Relaxed structures from a DFT study of interstitial O near the interface of monoclinic HfO2(001) on amorphous SiO2

They can include metastable forms and reference structures, such as a clean host or a free molecule. Learned potentials proposed many of the starting structures, and made any amorphous part.

A periodic cell (Hf50O179Si39, charge +2), relaxed in r2SCAN:
268
Lattice="11.4649 0 0 0.1224 11.5557 0 0 0 26.6217" pbc="T T T"
O 10.5 1.829 0.107
O 0.538 4.08 0.053
O 2.879 8.641 0.098
O 7.937 8.821 0.108
O 3.459 11.319 0.095
O 1.172 6.733 0.199
O 6.167 4.16 0.295
O 2.787 2.292 0.516
O 9.647 5.295 0.524
O 0.585 9.313 0.512
O 7.446 0.25 0.635
Hf 5.66 11.395 0.719
O 5.445 6.994 0.764
Hf 3.529 6.78 0.98
Hf 9.996 9.009 0.986
Hf 0.786 2.228 1.225
Hf 7.774 4.481 1.251
Hf 9.138 0.775 1.408
Hf 4.73 3.19 1.403
Hf 0.137 5.576 1.589
Hf 2.408 10.096 1.557
Hf 6.824 7.971 1.68
O 1.195 0.308 1.779
O 8.306 2.67 1.801
O 3.613 4.889 1.753
O 5.864 9.712 1.894
O 10.637 7.348 2.005
O 5.479 1.437 2.37
O 10.138 10.678 2.406
O 0.918 3.767 2.548
O 7.754 6.154 2.466
O 3.296 8.349 2.573
O 10.814 1.74 2.74
O 8.614 8.66 2.723
O 6.3 4.011 2.821
O 1.694 6.273 2.812
O 3.876 10.963 2.769
O 3.557 2.849 3.241
O 10.331 5.109 3.231
O 8.151 0.55 3.291
O 1.259 9.733 3.286
O 5.895 7.571 3.501
Hf 7.146 2.281 3.694
Hf 2.623 4.611 3.704
Hf 9.498 6.964 3.715
Hf 0.338 11.553 3.662
Hf 4.844 9.341 3.754
Hf 3.977 1.044 4.037
Hf 1.777 7.926 4.14
Hf 8.671 10.292 4.103
Hf 10.863 3.345 4.158
Hf 6.323 5.677 4.178
O 1.942 0.783 4.41
O 8.857 3.036 4.502
O 4.325 5.389 4.475
O 6.658 10.027 4.461
O 11.233 7.555 4.567
O 5.871 1.305 5.043
O 1.315 3.627 5.106
O 8.227 5.921 5.122
O 10.555 10.541 5.056
O 3.654 8.242 5.167
O 11.152 1.462 5.338
O 6.603 3.773 5.388
O 2.064 6.069 5.416
O 8.95 8.38 5.374
O 4.372 10.717 5.353
O 3.6 2.031 5.918
O 1.372 8.954 5.949
O 8.285 11.288 5.937
O 10.502 4.374 5.967
O 5.961 6.578 6.062
Hf 1.595 1.732 6.288
Hf 8.483 4.052 6.349
Hf 10.85 8.616 6.346
Hf 6.285 10.955 6.301
Hf 3.933 6.351 6.376
Hf 9.908 0.413 6.712
Hf 5.326 2.74 6.718
Hf 0.775 5.056 6.787
Hf 7.705 7.34 6.79
Hf 3.119 9.651 6.751
O 2.131 11.433 7.043
O 8.971 2.232 7.133
O 4.362 4.521 7.137
O 6.71 9.112 7.102
O 11.315 6.847 7.236
O 6.217 1.04 7.666
O 1.657 3.348 7.719
O 10.888 10.272 7.658
O 8.579 5.645 7.781
O 4.004 7.946 7.777
O 4.782 10.515 7.94
O 0.101 1.292 7.952
O 7.017 3.622 7.999
O 2.446 5.913 8.045
O 9.354 8.193 8.03
O 8.838 0.085 8.53
O 4.292 2.427 8.556
O 11.16 4.705 8.64
O 2.026 9.302 8.554
O 6.672 7.031 8.698
Hf 7.914 1.87 8.907
Hf 5.672 8.8 8.944
Hf 1.086 11.118 8.879
Hf 3.328 4.195 8.966
Hf 10.234 6.512 9.065
Hf 4.708 0.59 9.289
Hf 0.16 2.887 9.374
Hf 7.103 5.198 9.436
Hf 2.494 7.528 9.444
Hf 9.387 9.829 9.354
O 2.706 0.264 9.662
O 7.397 9.549 9.717
O 9.639 2.444 9.88
O 5.089 4.892 9.862
O 0.523 7.115 9.924
O 11.276 10.11 10.224
O 6.594 0.836 10.264
O 2.034 3.155 10.311
O 8.965 5.395 10.428
O 4.418 7.73 10.412
O 0.46 0.987 10.545
O 7.334 3.292 10.543
O 5.145 10.223 10.518
O 2.817 5.591 10.64
O 9.669 7.938 10.719
O 4.32 1.594 11.095
O 8.973 10.958 11.137
O 2.111 8.805 11.157
O 11.268 3.845 11.29
Hf 2.315 1.199 11.529
O 6.709 6.1 11.524
Hf 9.218 3.627 11.603
Hf 4.713 5.904 11.638
Hf 7.064 10.48 11.593
Hf 11.543 8.298 11.7
Hf 10.623 0.007 11.84
Hf 6.136 2.199 11.804
Hf 3.908 9.436 11.922
Hf 1.589 4.556 12.002
Hf 8.406 7.023 12.334
O 7.493 8.747 12.339
O 3.02 11.097 12.319
O 4.996 3.843 12.499
O 1.478 6.968 12.576
O 10.98 9.864 12.729
O 9.643 1.66 12.814
O 7.21 0.675 12.889
O 2.537 2.875 12.864
O 4.042 7.697 13.041
O 0.718 0.657 13.139
O 7.616 3.082 13.057
O 9.389 4.941 13.103
O 10.475 7.114 13.15
O 5.456 10.504 13.093
O 3.264 5.397 13.261
O 4.768 1.58 13.638
Si 3.997 3.084 13.567
O 0.541 4.926 13.638
Si 2.733 6.892 13.618
Si 8.25 1.711 13.665
Si 10.6 5.645 13.93
Si 5.035 0.033 14.269
O 8.069 6.933 14.321
O 1.596 9.826 14.265
Si 0.837 11.297 14.469
O 3.901 3.554 15.064
O 2.293 7.402 15.09
O 3.933 10.998 15.101
O 10.791 11.051 15.059
O 8.202 1.679 15.286
O 6.151 0.225 15.405
O 10.446 5.442 15.528
Si 1.584 8.8 15.536
O 8.933 9.135 15.51
O 1.537 0.426 15.707
Si 8.202 7.686 15.727
O 11.489 8.638 15.91
Si 10.327 9.787 15.982
Si 6.894 1.375 16.251
Si 2.894 11.116 16.322
O 5.991 2.723 16.441
O 6.73 7.873 16.354
Si 4.608 3.577 16.506
O 2.4 9.6 16.7
O 4.803 5.149 16.837
O 8.98 6.909 16.95
Si 10.233 5.9 17.062
O 3.515 2.968 17.515
O 10.2 10.313 17.487
O 3.412 0.315 17.585
O 0.082 6.659 17.618
O 4.551 7.718 17.639
O 7.211 0.774 17.716
Si 6.062 8.325 17.73
Si 4.137 6.166 17.902
O 6.316 9.897 17.872
O 2.555 6.012 18.025
O 10.013 4.696 18.176
Si 3.067 1.691 18.381
O 1.489 1.714 18.7
Si 7.031 11.078 18.727
Si 1.177 6.396 18.765
O 6.646 7.66 19.138
Si 10.057 10.569 19.062
O 7.447 4.511 19.251
O 4.805 5.741 19.335
O 10.732 0.361 19.44
O 8.46 10.663 19.385
Si 10.709 4.373 19.636
O 3.973 1.741 19.702
O 0.648 5.175 19.689
O 1.379 7.711 19.661
Si 0.366 1.464 19.846
O 10.759 9.358 19.889
O 5.933 11.372 19.875
O 10.982 2.833 19.977
Si 5.992 6.522 20.042
O 7.302 5.404 20.316
Si 0.737 8.922 20.496
O 1.812 10.144 20.456
Si 4.806 0.779 20.688
O 9.771 4.907 20.874
O 1.163 1.019 21.208
O 5.833 1.703 21.522
O 5.547 6.836 21.549
O 3.664 0.002 21.568
Si 8.391 4.947 21.641
Si 2.179 11.256 21.594
O 5.291 4.215 21.972
O 0.543 8.487 22.05
O 7.779 3.546 22.148
Si 6.253 2.972 22.385
Si 5.052 5.687 22.609
O 8.235 6.189 22.653
O 1.695 10.624 23.031
O 3.553 5.818 23.107
Si 0.741 9.336 23.412
O 6.077 2.485 23.919
O 6.001 5.818 23.905
Si 7.38 6.617 24.013
O 10.766 9.792 23.97
O 10.129 0.69 24.333
O 7.099 8.176 24.251
O 11.23 2.977 24.415
O 1.708 4.664 24.351
O 8.27 10.413 24.504
O 3.552 1.428 24.599
Si 3.21 5.167 24.568
O 1.344 8.405 24.59
O 10.716 5.496 24.747
Si 9.8 10.758 24.806
Si 4.82 2.432 24.919
O 4.15 3.893 24.931
Si 0.333 4.347 25.065
Si 11.095 1.601 25.206
O 8.169 6.024 25.287
Si 7.268 9.418 25.307
O 1.133 1.061 25.666
O 3.43 6.218 25.72
O 5.939 10.203 25.738
Si 9.705 6.213 25.778
Si 2.763 1.087 25.98
O 10.151 7.724 26.004
Si 1.381 8.22 26.188
O 5.236 1.84 26.389
O 9.955 10.763 26.432

A periodic cell (Hf50O179Si39, charge +2), relaxed in r2SCAN:
268
Lattice="11.4649 0 0 0.1224 11.5557 0 0 0 26.6217" pbc="T T T"
O 0.564 4.109 0.05
O 10.519 1.862 0.099
O 2.9 8.675 0.119
O 7.955 8.855 0.119
O 3.483 11.347 0.092
O 1.206 6.757 0.212
O 6.15 4.169 0.278
O 2.799 2.31 0.526
O 9.657 5.294 0.547
O 0.592 9.332 0.512
O 7.455 0.294 0.625
Hf 5.669 11.413 0.704
O 5.456 6.983 0.799
Hf 3.529 6.798 1.002
Hf 10.007 9.02 0.987
Hf 0.798 2.25 1.222
Hf 7.766 4.507 1.23
Hf 9.159 0.797 1.403
Hf 4.721 3.203 1.405
Hf 0.145 5.59 1.588
Hf 2.422 10.125 1.565
O 3.607 4.899 1.748
Hf 6.84 7.993 1.678
O 1.204 0.329 1.78
O 8.306 2.695 1.782
O 5.869 9.731 1.883
O 10.656 7.367 2.011
O 5.486 1.451 2.365
O 10.15 10.696 2.413
O 0.928 3.785 2.548
O 7.768 6.168 2.463
O 3.31 8.366 2.58
O 10.82 1.759 2.736
O 8.627 8.675 2.723
O 6.306 4.033 2.807
O 1.709 6.292 2.81
O 3.887 10.98 2.769
O 3.571 2.868 3.249
O 10.354 5.13 3.24
O 8.163 0.572 3.282
O 1.27 9.752 3.287
O 5.922 7.598 3.506
Hf 0.225 0.015 3.663
Hf 7.154 2.301 3.682
Hf 2.631 4.63 3.707
Hf 9.513 6.98 3.718
Hf 4.857 9.358 3.752
Hf 3.989 1.06 4.038
Hf 1.788 7.942 4.14
Hf 8.688 10.312 4.101
Hf 10.876 3.361 4.157
Hf 6.338 5.695 4.171
O 1.953 0.801 4.405
O 6.674 10.052 4.45
O 8.868 3.053 4.492
O 4.337 5.419 4.457
O 11.245 7.566 4.572
O 5.886 1.325 5.036
O 1.327 3.641 5.104
O 8.243 5.936 5.122
O 10.571 10.555 5.061
O 3.666 8.259 5.162
O 11.164 1.475 5.342
O 4.387 10.733 5.348
O 6.614 3.792 5.372
O 2.077 6.083 5.412
O 8.965 8.397 5.374
O 3.612 2.034 5.918
O 1.383 8.964 5.947
O 8.302 11.304 5.936
O 10.512 4.387 5.965
O 5.977 6.589 6.058
Hf 1.609 1.74 6.289
Hf 8.494 4.064 6.342
Hf 10.864 8.627 6.35
Hf 6.301 10.969 6.292
Hf 3.947 6.367 6.369
Hf 9.925 0.421 6.718
Hf 5.341 2.758 6.708
Hf 3.128 9.663 6.746
Hf 0.788 5.066 6.784
Hf 7.721 7.353 6.789
O 2.131 11.438 7.034
O 8.988 2.241 7.126
O 4.362 4.529 7.112
O 6.727 9.127 7.091
O 11.336 6.861 7.244
O 6.234 1.051 7.657
O 1.665 3.356 7.711
O 10.904 10.278 7.667
O 8.596 5.652 7.784
O 4.018 7.959 7.763
O 4.797 10.525 7.928
O 0.113 1.297 7.968
O 7.028 3.631 7.979
O 2.458 5.923 8.041
O 9.369 8.202 8.036
O 8.856 0.092 8.541
O 4.31 2.443 8.541
O 2.04 9.314 8.55
O 11.168 4.71 8.632
O 6.69 7.049 8.683
Hf 7.934 1.883 8.896
Hf 5.684 8.813 8.933
Hf 1.097 11.121 8.886
Hf 3.337 4.208 8.957
Hf 10.252 6.521 9.067
Hf 4.733 0.602 9.262
Hf 0.173 2.9 9.374
Hf 7.115 5.212 9.423
Hf 2.507 7.54 9.44
Hf 9.413 9.835 9.371
O 2.722 0.295 9.627
O 7.412 9.558 9.718
O 5.099 4.912 9.819
O 9.654 2.458 9.873
O 0.542 7.091 9.944
O 11.301 10.123 10.239
O 6.619 0.839 10.253
O 2.04 3.183 10.298
O 4.434 7.752 10.378
O 7.353 3.31 10.521
O 8.982 5.418 10.451
O 5.151 10.24 10.511
O 0.482 1.001 10.592
O 2.833 5.608 10.647
O 9.702 7.943 10.721
O 4.336 1.606 11.057
O 2.122 8.777 11.159
O 9 10.938 11.166
O 11.272 3.874 11.283
Hf 2.359 1.21 11.495
O 6.719 6.109 11.458
Hf 9.232 3.624 11.6
Hf 4.724 5.911 11.612
Hf 7.073 10.484 11.591
Hf 0.116 8.245 11.734
Hf 6.152 2.207 11.779
Hf 3.902 9.438 11.899
Hf 10.788 11.535 11.878
Hf 1.577 4.58 12.016
Hf 8.414 6.99 12.291
O 7.53 8.746 12.324
O 2.96 11.084 12.279
O 5.016 3.876 12.447
O 1.49 6.909 12.647
O 10.997 9.806 12.747
O 9.649 1.66 12.786
O 2.544 2.874 12.821
O 7.219 0.664 12.874
O 7.618 3.073 13.036
O 4.079 7.656 12.967
O 5.428 10.523 13.093
O 9.385 4.893 13.15
O 10.454 7.057 13.171
O 0.615 0.548 13.306
O 3.303 5.351 13.271
Si 4.002 3.132 13.514
O 4.853 1.655 13.55
Si 8.26 1.705 13.639
Si 2.797 6.858 13.619
O 0.524 4.846 13.678
Si 10.602 5.596 13.977
Si 5.04 0.116 14.219
O 7.822 6.835 14.209
O 1.626 9.72 14.334
Si 0.756 11.127 14.589
O 3.823 3.449 15.045
O 3.816 11.335 14.987
O 2.514 7.375 15.113
O 10.755 10.7 15.194
O 8.22 1.663 15.257
O 6.138 0.238 15.385
O 10.446 5.467 15.591
O 9.292 8.476 15.592
Si 1.845 8.758 15.641
Si 8.068 7.411 15.684
O 1.381 0.261 15.88
Si 6.896 1.4 16.211
Si 10.463 9.416 16.157
O 6.019 2.77 16.333
O 6.77 8.119 16.299
O 0.379 8.54 16.266
Si 2.938 11.204 16.327
Si 4.628 3.599 16.423
O 4.817 5.204 16.577
O 2.778 9.612 16.662
O 8.373 6.246 16.806
Si 9.837 5.643 17.095
O 3.47 0.449 17.554
O 3.62 3.087 17.561
O 1.847 6.334 17.563
O 4.641 7.715 17.599
O 10.034 9.94 17.604
O 7.184 0.86 17.698
Si 6.116 8.428 17.736
Si 4.426 6.135 17.829
O 10.741 6.756 17.875
O 6.277 10.01 17.887
O 9.83 4.389 18.156
Si 3.111 1.801 18.387
O 2.886 5.855 18.414
O 1.525 1.817 18.648
Si 0.622 6.494 18.714
Si 7.002 11.184 18.736
O 10.831 0.305 19.139
O 5.264 5.596 19.082
O 6.725 7.774 19.108
Si 10.002 10.558 19.084
O 8.434 10.828 19.414
O 0.493 5.104 19.506
Si 10.595 4.224 19.622
O 1.035 7.705 19.648
Si 0.384 1.409 19.728
O 3.942 1.818 19.753
O 5.909 11.475 19.877
O 10.94 2.708 19.974
Si 6.256 6.496 19.99
O 10.631 9.505 20.143
O 7.518 5.594 20.349
O 1.81 10.031 20.477
Si 0.614 8.934 20.586
Si 4.776 0.839 20.721
O 9.818 4.78 20.929
O 1.13 0.917 21.098
O 5.437 6.844 21.358
O 3.762 11.549 21.544
O 5.785 1.729 21.598
Si 8.381 5.033 21.588
Si 2.169 11.201 21.558
O 5.206 4.235 21.943
O 7.729 3.631 22.131
O 0.514 8.451 22.126
Si 6.229 3.052 22.38
Si 5.038 5.753 22.492
O 8.393 6.185 22.753
O 1.684 10.626 23.02
O 3.568 5.904 23.098
Si 0.747 9.342 23.449
O 6.027 5.88 23.771
O 6.082 2.588 23.935
Si 7.426 6.614 24
O 10.79 9.809 24.037
O 10.15 0.72 24.338
O 7.153 8.18 24.265
O 11.307 2.996 24.405
O 1.708 4.785 24.355
Si 3.229 5.247 24.546
O 8.286 10.446 24.513
O 3.564 1.478 24.601
O 1.381 8.419 24.611
O 10.687 5.49 24.764
Si 9.811 10.797 24.823
Si 4.825 2.501 24.916
O 4.121 3.948 24.949
Si 0.352 4.386 25.06
Si 11.126 1.63 25.2
Si 7.294 9.428 25.3
O 8.119 6.027 25.358
O 1.153 1.071 25.675
O 3.458 6.283 25.722
O 5.963 10.216 25.735
Si 9.678 6.206 25.794
Si 2.783 1.115 25.978
O 10.142 7.715 26.025
Si 1.41 8.245 26.203
O 5.238 1.875 26.384
O 9.955 10.802 26.454

A periodic cell (Hf50O179Si39, charge +2), relaxed in r2SCAN:
268
Lattice="11.4649 0 0 0.1224 11.5557 0 0 0 26.6217" pbc="T T T"
O 10.526 1.828 0.102
O 0.564 4.083 0.053
O 2.896 8.646 0.107
O 7.954 8.818 0.109
O 3.486 11.327 0.088
O 1.191 6.739 0.205
O 6.167 4.153 0.285
O 2.811 2.293 0.512
O 9.671 5.283 0.543
O 0.596 9.315 0.505
O 7.469 0.261 0.617
Hf 5.684 11.393 0.687
O 5.44 6.979 0.799
Hf 3.517 6.779 1.02
Hf 10.007 9.006 0.984
Hf 0.807 2.232 1.221
Hf 7.777 4.49 1.238
Hf 9.16 0.782 1.401
Hf 4.732 3.182 1.391
Hf 0.145 5.574 1.591
Hf 2.423 10.105 1.556
Hf 6.831 7.977 1.676
O 1.209 0.313 1.777
O 8.315 2.677 1.788
O 3.619 4.878 1.759
O 5.868 9.72 1.884
O 10.654 7.352 2.01
O 5.487 1.436 2.357
O 10.149 10.682 2.404
O 0.927 3.771 2.549
O 7.765 6.158 2.461
O 3.305 8.357 2.58
O 10.825 1.745 2.735
O 8.622 8.665 2.721
O 6.311 4.017 2.813
O 1.72 6.279 2.803
O 3.877 10.964 2.778
O 3.565 2.847 3.24
O 10.348 5.117 3.239
O 8.16 0.557 3.28
O 1.264 9.736 3.28
O 5.913 7.583 3.505
Hf 0.224 0.001 3.66
Hf 7.152 2.286 3.685
Hf 2.633 4.61 3.705
Hf 9.506 6.97 3.716
Hf 4.853 9.348 3.755
Hf 3.983 1.046 4.036
Hf 1.783 7.932 4.141
Hf 8.679 10.3 4.099
Hf 10.87 3.348 4.158
Hf 6.332 5.682 4.173
O 1.947 0.787 4.412
O 8.862 3.04 4.499
O 4.332 5.399 4.469
O 6.666 10.04 4.456
O 11.24 7.559 4.57
O 5.877 1.315 5.037
O 1.32 3.632 5.106
O 8.234 5.928 5.121
O 10.561 10.548 5.054
O 3.659 8.251 5.165
O 11.157 1.468 5.339
O 6.607 3.782 5.383
O 2.069 6.074 5.414
O 8.956 8.387 5.372
O 4.381 10.724 5.355
O 3.604 2.036 5.916
O 1.375 8.963 5.946
O 8.29 11.3 5.932
O 10.505 4.378 5.968
O 5.967 6.583 6.059
Hf 1.599 1.739 6.289
Hf 8.486 4.059 6.348
Hf 10.854 8.625 6.346
Hf 6.291 10.965 6.3
Hf 3.937 6.359 6.373
Hf 9.911 0.423 6.713
Hf 5.328 2.751 6.715
Hf 0.778 5.064 6.786
Hf 7.708 7.347 6.789
Hf 3.121 9.66 6.75
O 2.132 11.441 7.045
O 8.976 2.242 7.138
O 4.358 4.528 7.131
O 6.713 9.121 7.098
O 11.319 6.856 7.239
O 6.218 1.05 7.664
O 1.655 3.356 7.718
O 10.887 10.28 7.658
O 8.582 5.651 7.784
O 4.005 7.955 7.771
O 4.784 10.523 7.939
O 0.101 1.3 7.956
O 7.017 3.629 7.996
O 2.445 5.923 8.044
O 9.355 8.201 8.03
O 8.835 0.093 8.53
O 4.288 2.436 8.549
O 11.157 4.714 8.641
O 2.026 9.311 8.552
O 6.673 7.04 8.692
Hf 7.913 1.88 8.909
Hf 5.669 8.808 8.94
Hf 1.085 11.126 8.882
Hf 3.322 4.203 8.965
Hf 10.235 6.522 9.065
Hf 4.703 0.602 9.284
Hf 0.155 2.896 9.378
Hf 7.1 5.207 9.436
Hf 2.492 7.538 9.442
Hf 9.387 9.838 9.354
O 2.702 0.277 9.662
O 7.394 9.557 9.717
O 5.086 4.901 9.849
O 9.635 2.449 9.894
O 0.52 7.122 9.931
O 11.272 10.125 10.226
O 6.589 0.845 10.264
O 2.025 3.171 10.312
O 8.964 5.414 10.445
O 4.413 7.744 10.396
O 7.332 3.303 10.542
O 5.141 10.234 10.514
O 0.457 1.001 10.55
O 2.814 5.601 10.639
O 9.673 7.953 10.716
O 4.312 1.612 11.084
O 8.964 10.973 11.135
O 2.105 8.814 11.159
O 11.259 3.858 11.298
Hf 2.312 1.217 11.53
O 6.703 6.107 11.5
Hf 9.212 3.636 11.618
Hf 4.707 5.909 11.629
Hf 7.056 10.498 11.591
Hf 11.541 8.301 11.708
Hf 10.611 0.028 11.84
Hf 6.125 2.213 11.803
Hf 3.9 9.449 11.913
Hf 1.57 4.579 12.012
Hf 8.406 7.015 12.309
O 7.505 8.755 12.321
O 3.013 11.112 12.315
O 4.988 3.858 12.491
O 1.47 6.955 12.574
O 10.953 9.873 12.723
O 9.624 1.673 12.832
O 7.197 0.692 12.892
O 2.523 2.894 12.864
O 4.049 7.691 13.003
O 0.687 0.65 13.15
O 7.599 3.1 13.056
O 9.39 4.935 13.135
O 5.453 10.522 13.085
O 10.458 7.115 13.159
O 3.264 5.397 13.256
O 4.742 1.599 13.623
Si 3.984 3.112 13.567
Si 2.742 6.896 13.598
Si 8.226 1.732 13.679
O 0.529 4.933 13.663
Si 10.591 5.656 13.972
O 1.582 9.819 14.242
Si 5.011 0.053 14.258
O 7.985 6.906 14.269
Si 0.808 11.28 14.475
O 3.899 3.58 15.065
O 2.341 7.422 15.064
O 3.904 10.989 15.061
O 10.776 10.982 15.081
O 8.156 1.718 15.299
O 6.103 0.279 15.408
Si 1.599 8.794 15.518
O 8.951 9.011 15.529
O 10.441 5.489 15.578
O 1.517 0.431 15.692
Si 8.091 7.63 15.7
O 11.514 8.565 15.876
Si 10.335 9.692 15.987
O 6.611 7.948 16.229
Si 6.846 1.419 16.271
Si 2.884 11.128 16.297
O 5.952 2.775 16.485
Si 4.554 3.62 16.534
O 2.369 9.625 16.686
O 4.681 5.197 16.88
O 8.707 6.722 16.919
Si 10.054 5.857 17.118
O 4.378 7.81 17.394
O 3.448 0.327 17.532
O 3.451 2.979 17.511
O 10.222 10.196 17.497
Si 5.904 8.35 17.61
O 7.17 0.779 17.716
O 2.268 6.193 17.672
Si 3.866 6.309 17.754
O 11.2 6.785 17.779
O 6.239 9.909 17.811
O 9.925 4.626 18.216
Si 3.062 1.672 18.364
O 1.489 1.61 18.674
Si 1.024 6.443 18.68
Si 6.987 11.048 18.691
O 6.382 7.612 18.994
Si 10.029 10.508 19.057
O 4.264 6.025 19.303
O 8.424 10.611 19.323
O 10.702 0.31 19.408
O 0.684 5.112 19.54
Si 10.736 4.324 19.632
O 3.98 1.728 19.675
O 6.616 5.032 19.712
O 1.332 7.678 19.655
Si 0.354 1.395 19.814
O 11.003 2.774 19.921
Si 5.709 6.442 19.867
O 10.722 9.335 19.941
O 5.919 11.341 19.866
O 7.785 5.688 20.229
Si 0.714 8.89 20.506
O 1.804 10.1 20.452
Si 4.806 0.767 20.671
O 9.959 4.81 20.995
O 1.138 0.968 21.189
O 5.514 6.749 21.439
O 5.838 1.69 21.499
O 3.778 11.549 21.545
Si 8.489 4.992 21.598
Si 2.177 11.223 21.576
O 7.716 3.63 22.032
O 5.157 4.158 21.991
O 0.547 8.456 22.064
Si 6.232 2.995 22.329
Si 5.053 5.673 22.558
O 8.404 6.153 22.735
O 1.713 10.601 23.025
O 3.587 5.88 23.146
Si 0.76 9.316 23.412
O 6.067 5.787 23.812
O 6.102 2.504 23.882
Si 7.44 6.578 23.997
O 10.795 9.783 23.988
O 10.153 0.686 24.333
O 7.141 8.138 24.254
O 11.271 2.974 24.412
O 1.731 4.689 24.358
O 8.295 10.397 24.497
O 3.578 1.443 24.589
Si 3.238 5.184 24.573
O 1.37 8.39 24.592
O 10.723 5.485 24.762
Si 9.822 10.755 24.803
Si 4.855 2.449 24.891
O 4.171 3.905 24.941
Si 0.357 4.35 25.062
Si 11.124 1.599 25.199
O 8.157 6.003 25.34
Si 7.295 9.391 25.29
O 1.161 1.059 25.663
O 5.969 10.185 25.723
O 3.438 6.213 25.758
Si 9.707 6.195 25.79
Si 2.792 1.094 25.967
O 10.156 7.707 26.015
Si 1.403 8.225 26.187
O 5.265 1.843 26.365
O 9.965 10.764 26.433
